SnZnO2 (space group P21/m), at 10 GPa by HSE06@PBE → calculated bandgap energy 0.91 eV